Crystal	Case	Theory	Remark	Aluminum 2p3/2 core-electron binding energy shift (ΔCEBE) from the same level in the substrate [eV]
Al₂O₃(0001) (α phase, clean surface)	surface Al atom (bonded to 3 O, and to F of the adsorbate; 0.3 Å above the adsorbate-free surface's top heavy atom; Al-O 1.71 to 1.74 Å, Al-adsorbate F 1.78 Å) beside intact adsorbed SF4, coverage 0.73 per nm²	HSE06 ΔSCF on r2SCAN+rVV10 geometries	its lab check passed, but had no case like this; partly dissociated, with a bond stretched by over 18%; at best metastable, as a reacted form is lower	0.01
AlN(101̄0) (clean surface)	surface Al atom (bonded to 3 N, and to C of the adsorbate; 0.1 Å above the adsorbate-free surface's top heavy atom) beside reacted AlMe2(OiPr) (split into C4H10AlO (on Al and N) and CH3 (on Al)), coverage 0.59 per nm²	PBEsol ΔSCF on r2SCAN+rVV10 geometries	its lab check passed, but had no case like this; other products may be lower	-0.05